We ran r²SCAN+rVV10 on C18H28N2Si2 (P-1) and found that its average Bader volume of N is 15.7 Å^3, its average Bader volume of H is 7.0 Å^3, its average Bader volume of Si is 4.6 Å^3 and its average Bader volume of C is 11.6 Å^3. We ran HSE06 on Sr4Fe3WO12 (P4/mmm) and found that its magnitude of the largest Fe magnetic moment within atomic spheres is 4.03 μ_B and its magnitude of the largest O magnetic moment within atomic spheres is 0.11 μ_B.